MgPt3Zn2 (space group P4/mmm) | r2SCAN | resistivity times mean free path along worst axis: 13.1 ×10⁻¹⁶ Ω m²